{"compound": "LiYMo₃O₈", "space_group": "P3m1", "method": "HISS", "calculated max. energy gap near EF [eV]": 3.104, "calculated highest occupied to lowest unoccupied eigenvalue gap [eV]": 3.104}
{"compound": "CsBeF₃(001)", "space_group": "P2₁2₁2₁", "system": "6.5 Å slab", "method": "HISS", "calculated E_gap [eV]": 9.02}